pristine (110) facet of rutile-phase SnO2, etch step *SnCl2 + HCl(g) → *SnCl2-Cl + H (on 1 O) (HCl splitting its H-Cl bond; once the site has reacted with 2 HCl), 1.29 nm² cell; HSE06-D3(BJ)//r²SCAN+rVV10 (remark: not checked against measurements; sensitive to the slab's thickness); adsorption energy before reaction (negative if bound) -0.30 eV
amorphous In-Ga-Zn oxide (In:Ga:Zn = 1:3:6), Zn atom (neighbours O at 1.96, 2.01, 2.16 and 2.20 Å; H at 1.73 Å; nearest metal Ga at 3.09 Å; 1.73 Å from the defect) at an O vacancy with one H 2.3 Å away (charge 0; as H on metal; the missing O was bonded to 1 Ga and 2 Zn; the metals nearest to the vacant site are Ga at 1.7 Å, Zn at 1.8 Å, Zn at 2.2 Å, Zn at 2.6 Å and Ga at 3.2 Å); LAK on r²SCAN geometries (remark: not checked against measurements; a learned potential made the glass; the isotropic part lacks core polarization; this form is never the stable one in HSE06); isotropic ⁶⁷Zn hyperfine coupling 36.3 MHz; principal ⁶⁷Zn hyperfine value (smallest in size) 31.2 MHz; principal ⁶⁷Zn hyperfine value (middle in size) 32.7 MHz; principal ⁶⁷Zn hyperfine value (largest in size) 44.9 MHz
alpha-Al2O3, C atom occupying an Al lattice site next to a Mg atom occupying an Al lattice site, charge +3, spin 3/2, about C1 symmetry, nucleus: O with 3 Al at 1.86 to 2.00 Å, 2.77 Å from the atom with the most spin; r²SCAN on HSE06 geometries (remark: the ground state is unsure; in a test radical the isotropic part was over 25% off the all-electron value); isotropic ¹⁷O hyperfine coupling a -29.2 MHz; axial ¹⁷O hyperfine coupling b (A∥ = a + 2b) -33.2 MHz
interstitially dissolved H in the subsurface region of TiSi(210) terminated by Si and Ti, axes b < c < a, 1.0 H atoms/nm², most stable site up to 2.15 Å deep; rev-vdW-DF2 (remark: this method missed its lab check on pure metals); absorption energy (H taken from gaseous ½ H2, negative if exothermic) -0.17 eV; energy relative to H on the surface 0.08 eV
clean Si(001)-2×1, band of the Sn-H stretch of SnH3 bonded to Ge (one mode per cell) at the reacting site after the step SnH4(g) → SnH3* + H* (at neighbouring atoms of two dimers in one row (bare Ge and bare Ge)), 2.4 nm² cell; rev-vdW-DF2 (remark: the product may have lower forms); mean length of the stretching bonds 1.723 Å
tantalum nitride Ta4N5 in #87, Os atom occupying a Ta lattice site; optB86b-vdW on r²SCAN geometries (remark: not checked against measurements); solution energy (against bulk Os and bulk Ta) 4.68 eV
reaction Hf(N(CH3)2)3(Cp)* + H* → Hf(N(CH3)2)2(Cp)* + HN(CH3)2* on Hf/N-terminated HfN(100); optB88-vdW//rev-vdW-DF2 (remark: this method puts whole depositions too far uphill); reaction energy (each species adsorbed separately) -0.37 eV
OH/H2O-terminated GaN(0001) (3:1, one ligand on every top Ga) after HF adsorption at 5.7 nm⁻², 1.05 nm² cell; r²SCAN+rVV10 (remark: a rebuilt layer, which a real surface needn't reach; from a provisional projection; the polar slab has an unscreened field; the starting surface has a lower form); mean ICOHP of the intact back bonds to Ga before the modification (lifted surface N bonded to 3 H of the added atoms) -5.64 eV; mean ICOHP of the intact back bonds to Ga after the modification (lifted surface N bonded to 3 H of the added atoms) -4.18 eV
Mg-doped (11-24)[1-100] symmetric tilt GB in hcp Ru, substituting for Ru 1.2 Å from the boundary plane, one solute atom per 0.65 nm²; DFT-r2SCAN (remark: this method missed its lab check); segregation energy from a substitutional site in bulk Ru (negative if bound) -0.33 eV
SiO2/4H-SiC(1-100) interface, O atom (bonded to 1 C at 1.44 Å and 1 Si at 1.62 Å with an angle of 122°; 2.6 Å from the defect's centre; 1.0 Å into the amorphous SiO2 from the interface) at a Si dangling bond (backed by three C) (charge 0; spin moment 1 μB; 0.4 Å into the 4H-SiC from the interface) in a stack; DFT-HSE06 (remark: one small model of the interface); intrinsic-atomic-orbital (IAO) charge of O (ground state) -0.66 e
polar orthorhombic (Pca21) HfO2 with Sr on 6.25% of the cation sites and compensating vacancies on 3.12% of the O sites, (111) film at +2% biaxial strain, one quasi-random Hf30Sr2O62 cell, uniform polarization reversal with oxygen crossing the cation planes, through Pbcm; DFT (LDA) (remark: the same calculation in r2SCAN+rVV10 missed its lab check; the polar phase is strongly distorted; real films switch at far lower fields); intrinsic coercive field from the path's steepest slope (forward) 19.3 MV/cm; intrinsic coercive field from the path's steepest slope (backward) 19.3 MV/cm
gas-phase addition Mo((CH3)3CN)2(N(CH3)2)2 + BH3 → MoH(BH2NC(CH3)3)((CH3)3CN)(N(CH3)2)2; transition-state theory with Eckart tunneling on r²SCAN-D4//ωB97X-D3(BJ) (remark: not checked against measurements; in ωB97M-V at 300 °C it's limited by collisions, so only an upper bound; overstated, as the saddle lies below the reactants; may be far slower at low pressure; the pair may be trapped as a complex); log10 of the rate constant in cm³ molecule⁻¹ s⁻¹ (100 °C, high-pressure limit) -9.2; log10 of the rate constant in cm³ molecule⁻¹ s⁻¹ (200 °C, high-pressure limit) -9.2; log10 of the rate constant in cm³ molecule⁻¹ s⁻¹ (300 °C, high-pressure limit) -9.1; log10 of the rate constant in cm³ molecule⁻¹ s⁻¹ (400 °C, high-pressure limit) -9.3
the reaction Pt(acac)* + O* → Pt* + CH3C(O)2CHC(CH3)O* on Pt(111), acac: acetylacetonate; r²SCAN+rVV10//rev-vdW-DF2 (remark: this method puts whole depositions too far uphill); reaction energy (each species adsorbed separately) 0.70 eV
monoclinic HfO2(001) on amorphous SiO2, O atom (bonded to 1 H at 0.98 Å, 1 Si at 1.68 Å and 1 Hf at 2.33 Å; bonded to the added H; 1.5 Å into the amorphous SiO2 from the interface) at an O vacancy with added 2 H (charge +4; 0.1 Å into the amorphous SiO2 from the interface) in a stack; r²SCAN ΔSCF on HSE06 geometries (remark: atoms' shifts narrowly missed their lab check; one small model of the interface; the passivant doesn't stay bonded at the defect; includes this model's interface dipole); core-level O 1s binding-energy shift (relative to the mean line inside the monoclinic HfO2 without the defect) 4.13 eV
Sn-alloyed polar Pca2₁ HfO2 with Sn on 6.25% of cation sites, clamped to the polar phase's (111) plane at +2% biaxial strain, in its own lowest orientation, one quasi-random Hf30Sn2O64 cell; DFT-PBEsol (remark: not checked against measurements); shortest edge of the pseudocubic cell 5.054 Å; middle edge of the pseudocubic cell 5.075 Å; longest edge of the pseudocubic cell 5.293 Å
Si adatom on single-layer 1T-HfSe2; r²SCAN+rVV10 (remark: may depend on the cell and k-mesh); distance to the nearest Se atom (at the easiest hop's saddle) 2.39 Å; height above the clean surface's outermost atom (at the easiest hop's saddle) 1.31 Å; Bader charge (at the easiest hop's saddle) 0.87 e; magnitude of its Hirshfeld spin moment (at the easiest hop's saddle) 0.18 μB